Calculated properties

binary-encounter-Bethe (BEB) theory on Hartree-Fock orbitals with an ωB97M-V threshold gives gaseous WPhCl5 (name: pentachloro(phenyl)tungsten) (remark: not checked against measurements; Hartree-Fock's electronic state may differ from DFT's) a total EI cross section (10 eV) of 0.321 Å², a total EI cross section (12 eV) of 1.08 Å², a total EI cross section (15 eV) of 3.92 Å², a total EI cross section (20 eV) of 10.8 Å², a total EI cross section (30 eV) of 20.7 Å² and a total EI cross section (50 eV) of 29.1 Å².
binary-encounter-Bethe (BEB) theory on Hartree-Fock orbitals with an ωB97M-V threshold gives gaseous SnCl2(NEtMe) (name: dichloro(ethylmethylamido)tin) (remark: not checked against measurements) a total EI cross section (10 eV) of 0.297 Å², a total EI cross section (12 eV) of 0.955 Å², a total EI cross section (15 eV) of 3.28 Å², a total EI cross section (20 eV) of 7.79 Å², a total EI cross section (30 eV) of 14.1 Å² and a total EI cross section (50 eV) of 19.1 Å².
binary-encounter-Bethe (BEB) theory on Hartree-Fock orbitals with an ωB97M-V threshold gives gaseous Zr(SMe)4 (name: tetrakis(methanethiolato)zirconium) (remark: not checked against measurements; Hartree-Fock's electronic state may differ from DFT's) a total EI cross section (10 eV) of 0.550 Å², a total EI cross section (12 eV) of 2.59 Å², a total EI cross section (15 eV) of 6.55 Å², a total EI cross section (20 eV) of 13.4 Å², a total EI cross section (30 eV) of 22.6 Å² and a total EI cross section (50 eV) of 29.4 Å².
binary-encounter-Bethe (BEB) theory on Hartree-Fock orbitals with an ωB97M-V threshold predicts that gaseous SeI4 (name: selenium tetraiodide) (remark: not checked against measurements) has a total EI cross section (10 eV) of 0.866 Å², a total EI cross section (12 eV) of 3.47 Å², a total EI cross section (15 eV) of 8.11 Å², a total EI cross section (20 eV) of 14.5 Å², a total EI cross section (30 eV) of 21.2 Å² and a total EI cross section (50 eV) of 24.8 Å².
binary-encounter-Bethe (BEB) theory on Hartree-Fock orbitals with an ωB97M-V threshold predicts that gaseous Mg(NH2)2 (name: diamidomagnesium) (remark: not checked against measurements) has a total EI cross section (10 eV) of 0.404 Å², a total EI cross section (12 eV) of 1.07 Å², a total EI cross section (15 eV) of 2.14 Å², a total EI cross section (20 eV) of 4.04 Å², a total EI cross section (30 eV) of 6.44 Å² and a total EI cross section (50 eV) of 8.27 Å².
binary-encounter-Bethe (BEB) theory on Hartree-Fock orbitals with an ωB97M-V threshold gives gaseous SeO(OH) (name: hydroxooxoselenium) (remark: not checked against measurements) a total EI cross section (10 eV) of 0.0549 Å², a total EI cross section (12 eV) of 0.230 Å², a total EI cross section (15 eV) of 0.666 Å², a total EI cross section (20 eV) of 1.82 Å², a total EI cross section (30 eV) of 3.79 Å² and a total EI cross section (50 eV) of 5.64 Å².
binary-encounter-Bethe (BEB) theory on Hartree-Fock orbitals with an ωB97M-V threshold gives gaseous As(SiH3)2 (name: bis(silyl)arsenic) (remark: not checked against measurements) a total EI cross section (10 eV) of 0.205 Å², a total EI cross section (12 eV) of 1.09 Å², a total EI cross section (15 eV) of 3.00 Å², a total EI cross section (20 eV) of 6.31 Å², a total EI cross section (30 eV) of 10.5 Å² and a total EI cross section (50 eV) of 12.9 Å².
binary-encounter-Bethe (BEB) theory on Hartree-Fock orbitals with an ωB97M-V threshold predicts that gaseous NbFCl3 (name: trichlorofluoroniobium) (remark: not checked against measurements; Hartree-Fock's electronic state may differ from DFT's) has a total EI cross section (10 eV) of 0.131 Å², a total EI cross section (12 eV) of 0.287 Å², a total EI cross section (15 eV) of 1.10 Å², a total EI cross section (20 eV) of 4.21 Å², a total EI cross section (30 eV) of 8.58 Å² and a total EI cross section (50 eV) of 12.3 Å².
binary-encounter-Bethe (BEB) theory on Hartree-Fock orbitals with an ωB97M-V threshold gives gaseous AlMe2(SiH3) (name: dimethyl(silyl)aluminium) (remark: not checked against measurements) a total EI cross section (10 eV) of 0.189 Å², a total EI cross section (12 eV) of 0.780 Å², a total EI cross section (15 eV) of 2.37 Å², a total EI cross section (20 eV) of 5.95 Å², a total EI cross section (30 eV) of 10.5 Å² and a total EI cross section (50 eV) of 13.5 Å².
binary-encounter-Bethe (BEB) theory on Hartree-Fock orbitals with an ωB97M-V threshold predicts that gaseous LuH3 (name: lutetium trihydride) (remark: not checked against measurements; Hartree-Fock's electronic state may differ from DFT's) has a total EI cross section (10 eV) of 0.0863 Å², a total EI cross section (12 eV) of 0.803 Å², a total EI cross section (15 eV) of 2.09 Å², a total EI cross section (20 eV) of 3.65 Å², a total EI cross section (30 eV) of 5.25 Å² and a total EI cross section (50 eV) of 6.19 Å².
binary-encounter-Bethe (BEB) theory on Hartree-Fock orbitals with an ωB97M-V threshold predicts that gaseous AlCl2(StBu) (name: (tert-butanethiolato)dichloroaluminium) (remark: not checked against measurements) has a total EI cross section (10 eV) of 0.105 Å², a total EI cross section (12 eV) of 0.587 Å², a total EI cross section (15 eV) of 2.64 Å², a total EI cross section (20 eV) of 7.88 Å², a total EI cross section (30 eV) of 15.2 Å² and a total EI cross section (50 eV) of 21.1 Å².
binary-encounter-Bethe (BEB) theory on Hartree-Fock orbitals with an ωB97M-V threshold predicts that gaseous IrO2H2 (name: dihydridodioxoiridium) (remark: not checked against measurements; its ionization threshold is unsure; Hartree-Fock's electronic state may differ from DFT's) has a total EI cross section (10 eV) of 0.0126 Å², a total EI cross section (12 eV) of 0.141 Å², a total EI cross section (15 eV) of 0.508 Å², a total EI cross section (20 eV) of 1.84 Å², a total EI cross section (30 eV) of 4.36 Å² and a total EI cross section (50 eV) of 6.69 Å².